Crystal  Symmetry  Theory  Result
orthorhombic Mg5In6Al  Immm  r2SCAN  main component V_zz of the EFG tensor at Al 0.53 ×10²¹ V/m²; Al-site field-gradient asymmetry parameter 0.50; magnitude of the Al quadrupole coupling constant 1.89 MHz; highest Al NQR frequency 0.543 MHz
orthorhombic PbCrO(BO3)  Pnma  r2SCAN+U  main component V_zz of the EFG tensor at B 2.50 ×10²¹ V/m²; B-site field-gradient asymmetry parameter 0.01; magnitude of the B quadrupole coupling constant 2.46 MHz; highest B NQR frequency 1.23 MHz